Calculations on Sb₂OSeS (C2/m) with r2SCAN+D4 yield an electron effective mass for density of states calculations of 0.76 mₑ, a minimum energy separation to the next conduction band for states near the CBM of 0.37 eV, a m*_e along the lightest axis of 0.14 mₑ, an electron effective mass in the heaviest direction of 2.98 mₑ, an energy separation to the next conduction band at the CBM of 0.56 eV and a density of states effective mass of holes m_dh of 2.68 mₑ.

With r2SCAN+rVV10, we obtain for Sr₂Mg₃CdAs₄ (Cm) a cell volume per atom of 24.9 A^3/atom.

With vdW-DF-cx, we obtain for BiBrF2 (Pmmn) a theoretical min. direct gap of 3.42 eV.

Calculations on ZnCN2 (R-3m) with DFT (r2SCAN) yield a volumetric mass density of 4.13 g cm⁻³, an energy above the lowest-energy combination of other phases of 52 meV/atom and a cohesive energy of the solid of 4.76 eV per atom.

With r2SCAN+rVV10, we obtain for La₂ThBe₃Si₃ (I4₁md) a volumetric mass density of 5.76 g cm⁻³, an energy above the lowest-energy combination of other phases of 45 meV/atom, a cohesive energy of the solid of 5.15 eV per atom and a N(E_F) of 0.35 per eV per atom.

Calculations on CsAc₂CuS₄ (Cmcm) (element: Cu) with PBEsol, harmonic yield a lowest zone-centre optic phonon wavenumber calculated with PBEsol (negative when imaginary) of 35 cm⁻¹, an ω_max(Γ) (PBEsol, no NAC) of 319 cm⁻¹, a PBEsol-calculated frequency of the lowest-lying cell-doubling phonon (negative for an unstable mode) of 21 cm⁻¹, a most negative phonon frequency (PBEsol, 0 if no imaginary modes) of 0 cm⁻¹, an upper edge of the PBEsol phonon spectrum of 327 cm⁻¹ and a PBEsol mean phonon frequency ⟨ω⟩ of 145 cm⁻¹.

With hybrid DFT (HSE06), we obtain for tetragonal RbCaF₃ a magnetic moment per atom of 0.00 μB per atom.

Calculations on KNaZrTe₃ (P2₁/m) with r2SCAN+rVV10 yield an E_form of -1.10 eV per atom.